Simulation summary

| Crystal | Case | Functional | Remark | Activation energy of the defect's diffusivity (charge +1, 100 to 400 °C) [eV] |
|---|---|---|---|---|
| H interstitial in amorphous InGaZnO4 (cooling rate 270 K/ps) | mean over samples | DD-PBE0 + transition-state theory with r²SCAN prefactors | a learned potential made the glass; the activation energy is too high, to judge by measurements | 1.32 |